1. BiAsSb6Se12 [Pm]: PBE+D3 (remark: doubtful: it includes the strain energy of another functional's geometry) energy of mixing from BiSb3Se6 and AsSb3Se6 in the R3m structure -0.434 meV/atom